Computed values

1. Si–Si bond rupture in aqueous medium with NH3 as the etching species (silicon represented by the cluster SiH2(SiH3)–SiH3), 3 more waters included explicitly, 1 mol dm⁻³ etchant, proceeds directly with no adduct: ωB97M-V/SMD//B3LYP-D4 (remark: this method missed its lab check) gas-phase electronic energy term in the Gibbs free energy barrier ΔG‡ at 25 °C 113.0 kJ mol⁻¹, implicit solvation term in ΔG‡ (25 °C) -10.2 kJ mol⁻¹, ΔZPVE term in ΔG‡ (25 °C) -7.0 kJ mol⁻¹, thermal enthalpy contribution to ΔG‡ at 25 °C -2.9 kJ mol⁻¹, entropic component of the activation free energy (−TΔS, 25 °C) 56.9 kJ mol⁻¹
2. Si(OH)2F–CH3 + HF2⁻(aq) (Si–C cleavage, low-k SiCOH cluster model), 3 more waters included explicitly, 1 mol dm⁻³ etchant, proceeds directly with no adduct: ωB97M-V/SMD//B3LYP-D4 (remark: this method missed its lab check) gas-phase electronic energy term in the Gibbs free energy barrier ΔG‡ at 25 °C 44.5 kJ mol⁻¹, implicit solvation term in ΔG‡ (25 °C) 35.4 kJ mol⁻¹, ΔZPVE term in ΔG‡ (25 °C) 7.9 kJ mol⁻¹, thermal enthalpy contribution to ΔG‡ at 25 °C -1.7 kJ mol⁻¹, entropic component of the activation free energy (−TΔS, 25 °C) 56.7 kJ mol⁻¹